First-principles data

* (111)-oriented half-Heusler VRuSb surface (F-43m, no. 216), terminated by Sb over Ru: r2SCAN workfunction 4.67 eV